First-principles data

Mg diffusion in the Cu bulk
functional: rev-vdW-DF2
remark: the same calculation in r2SCAN missed its lab check
energy of the substitutional Mg above the most stable state of Mg there: 0.00 eV
energy of the pair of substitutional Mg and a vacancy on Cu sites above the most stable state of Mg there: 0.98 eV